First-principles data

PBE gives Ca2PbF6 in P-3m1, No. 164 a harmonic average of the effective mass of holes over crystal directions of 4.865 m0, a Voigt–Reuss–Hill shear modulus of 28.99 GPa, a Young's modulus E in the Hill approximation of 76.69 GPa, an elastic stiffness coefficient c11 of 104.4 GPa and an elastic stiffness coefficient c12 of 53.13 GPa.
GLLB-SC predicts that HfSn3C4 in P-43m, No. 215 has a harmonic average of the effective mass of holes over crystal directions of 0.891 m0.
vdW-DF gives a nanosheet of SnPtS4 in C2/m, No. 12 (1L nanosheet) a harmonic average of the effective mass of holes over crystal directions of 0.552 m0.
PBEsol gives Ca4Cl5F3 in P-43m (remark: doubtful) a harmonic average of the effective mass of holes over crystal directions of 0.990 m0.
PBEsol predicts that RbKSe3 in Cm has a harmonic average of the effective mass of holes over crystal directions of 1.190 m0.
PBE predicts that Sn2GeSiO8 in C2/m, No. 12 has a harmonic average of the effective mass of holes over crystal directions of 1.442 m0.
PBE gives Ca3Zn6As3BiP2 in P31m, No. 157 a harmonic average of the effective mass of holes over crystal directions of 0.150 m0 and a mixing energy relative to CaZn2AsBi and CaZn2AsP in the P3m1 structure of 5.256 meV/atom.
PBE+D3 predicts that Bi2Sb2SSe5 in Pm, No. 6 (remark: doubtful: the gap is so narrow that the bands may be inverted) has a harmonic average of the effective mass of holes over crystal directions of 0.278 m0.
WC gives Ga3PAsSb in Imm2 (remark: doubtful: the gap is so narrow that the bands may be inverted) a harmonic average of the effective mass of holes over crystal directions of 0.066 m0.
SCAN predicts that Mg6Sb3As in R-3m, No. 166 has a harmonic average of the effective mass of holes over crystal directions of 0.363 m0.
PBE+D3(BJ) predicts that Sb2AsPO8 in Pm, No. 6 has a harmonic average of the effective mass of holes over crystal directions of 0.767 m0, a Voigt–Reuss–Hill shear modulus of 24.68 GPa, a Young's modulus E in the Hill approximation of 60.91 GPa, a highest Gamma-point phonon wavenumber of the calculated cell of 1010 cm⁻¹, a mixing energy relative to SbAsO4 and SbPO4 in the P21/m structure of 6.070 meV/atom and a polycrystalline Poisson's ratio ν (Hill average) of 0.234.
PBE gives Al2Ga4P3As3 in P1, No. 1 a harmonic average of the effective mass of holes over crystal directions of 0.172 m0.